RbGeBr$_{2}$Cl (P4/mmm) by r2SCAN+rVV10 → hole mass (in the ab plane) 0.044 m_e, hole mass (along c) 0.091 m_e
Fe$_{2}$OF$_{3}$ (Imma) by r2SCAN+U → hole mass (along a) 3.3 m_e